[SevenNet-0 (machine-learned potential)] tetragonal MoRuCo2 (No. 139) (remark: doubtful: it relaxed to a cell whose proportions differ from the given one's by over 8%): softest optical mode frequency at q = 0 (negative if unstable) = 119.3 cm⁻¹
[r2SCAN+rVV10] triclinic C6H23N3NiO7Se (No. 2): maximum spin magnetic moment on a single atom = 1.641 Bohr magnetons
[DFT-PBEsol] Mo3Co3Pt (R3m), at 8 GPa: lattice parameter along the a axis = 2.640 Å, cell length c = 44.85 Å, mass density = 12.14 g/cm3, average nearest-neighbor distance = 2.554 Å, ⟨d⟩ from the Pt site to its 12 NNs = 2.628 Å
[HISS+SOC] cubic MgSn3N4 (No. 221): N(E) within ~0.2 eV of EF = 0.166 states/eV per atom, Hill shear modulus = 100.6 GPa, Hill Young's modulus EH = 255.9 GPa, C11 = 298.4 GPa, C12 = 131.8 GPa, C44 = 114.1 GPa
[HSE06+D3(BJ)] triclinic C5H8BrIN2OSe (No. 2): bulk modulus K = 13 GPa
[rVV10] monoclinic MnRhO4 (No. 4) (remark: without LO-TO splitting): maximum zone-center phonon frequency (no LO-TO splitting) = 551 cm⁻¹
[HLE17] cubic CaGeTe2 (No. 227): calculated electronic band gap = 2.21 eV
[AK13] ZnGeO3 ilmenite, shear strain of +2.25% between the [0001] and [1-100] directions: calculated electronic band gap = 3.52 eV
[hybrid DFT (HSE06)] tetragonal MnFe3Ni12 (No. 123): mean atomic volume = 11.3 Å³ per atom
[PET-OMat-S (machine-learned potential)] monoclinic AgCd2SbSe4 (No. 8) (remark: without LO-TO splitting): maximum zone-center phonon frequency (no LO-TO splitting) = 197 cm⁻¹
[mBJ] Ga2AlAs3 (Cm): electron effective mass = 0.12 m0
[hybrid DFT (HSE06)] monoclinic FeCo3Si2 (No. 8), Cm chemical order, 38% hetero-pairs: magnetic moment per atom = 1.00 Bohr magnetons per atom
[mBJ] orthorhombic ZnGeN2, uniaxial strain ε = +2% along [001]: orientationally averaged effective hole mass (harmonic average) = 0.735 m0
[DFT-PBEsol] tetragonal RbAuC2 (No. 131): C11 = 216.2 GPa, C12 = 2.16 GPa, C13 = 5.31 GPa, C33 = 12.99 GPa, C44 = 0.99 GPa
[PBEsol+D3(BJ)] PbF4 (C2/c): calculated Eg (direct) = 1.082 eV
[r2SCAN+D3(BJ)] tetragonal TiSeS (No. 115): C33 = 28.19 GPa, C44 = 8.49 GPa, Poisson's ratio νH in the Hill approximation = 0.283
[DFT-PBEsol] RhCu5 (P-3m1): E_f = 0.03 eV atom⁻¹
[DFT (r2SCAN)] tetragonal Sr2PtCoSi2 (No. 115), -0.8% equibiaxial strain in (001): perpendicular strain ε⊥ along the (001) normal = 1.124 %
[BLYP] Au2Ge (Fm-3m): N(E) within ~0.2 eV of EF = 0.444 states/eV per atom, avg. Fermi velocity vF = 8.329 10⁵ m/s, Hill shear modulus = 3.17 GPa, Hill Young's modulus EH = 9.35 GPa, C11 = 64.48 GPa, C12 = 55.71 GPa
[r2SCAN+rVV10] triclinic C6H16CoN10O8 (No. 2), +2.4% equibiaxial strain in (001): magnetic moment per atom = 0.07 Bohr magnetons per atom
[PET-OMat-S (machine-learned potential)] orthorhombic CaPd3Ge (No. 74), with the lattice vectors of BaPd3Ge: bulk modulus K = 35 GPa
[N12] hexagonal Zr2Fe3Co (No. 194): N(E) within ~0.4 eV of EF = 1.202 states/eV per atom, spin polarisation in the vicinity of the Fermi level = -18.11 %, maximum spin magnetic moment on a single atom = 1.519 Bohr magnetons
[LAK] rhombohedral Y6IrO12 (No. 148), uniaxial strain ε = +4.5% along [0001]: maximum spin magnetic moment on a single atom = 1.811 Bohr magnetons
[r2SCAN+rVV10] monoclinic GaSbSe (No. 8), P = 4 GPa: electron effective mass = 0.49 m0